Simulation summary

Q: What does r2SCAN+rVV10 give for CsLiHgS₂ (space group Cmme)?
A: The density is 5.30 g/cm3 and the atomization energy per atom is 2.90 eV atom⁻¹.

Q: What does DFT-r2SCAN give for Ba₂GdTaO₆ (space group Fm-3m)?
A: The density is 7.61 g/cm3, the E_hull (compound itself excluded from the hull) is -67 meV per atom and the atomization energy per atom is 6.73 eV atom⁻¹.

Measurements on AgTaS3 (phase not stated) find a density of 6.82 g/cm³ (orthorhombic, layered).
Q: What does DFT-r2SCAN give for AgTaS₃ (space group Pnma)?
A: The density is 5.45 g/cm3 and the atomization energy per atom is 4.69 eV atom⁻¹.

Experimentally, Y2S3 (P21/m) has a cohesive energy of 5.91 eV per atom (heats of formation). Experimentally, Y2S3 (monoclinic, P21/m) has a density of 3.87 g/cm³ (theoretical density).
Q: What does r2SCAN+rVV10 give for Y2S3 (space group Fddd)?
A: The density is 3.54 g/cm3 and the atomization energy per atom is 5.98 eV atom⁻¹.

Q: What does DFT-r2SCAN give for CsTcH₈ (space group P2/m)?
A: The density is 3.22 g/cm3, the E_hull (compound itself excluded from the hull) is 62 meV per atom and the atomization energy per atom is 2.68 eV atom⁻¹.

Task: estimate the DFT-PBE result for orthorhombic LaYO₃ (space group Pnma).
Answer: density 5.91 g/cm3, E_hull (compound itself excluded from the hull) 35 meV per atom and atomization energy per atom 7.02 eV atom⁻¹

Q: What does DFT-PBEsol give for ZrAgZn (space group P6₃/mmc)?
A: The density is 8.57 g/cm3 and the total DOS at the Fermi energy is 0.47 per eV per atom.

Q: What does r2SCAN+rVV10 give for Ag₂CdI₄ (space group I-4)?
A: The density is 5.45 g/cm3, the E_hull (compound itself excluded from the hull) is 18 meV per atom and the atomization energy per atom is 2.37 eV atom⁻¹.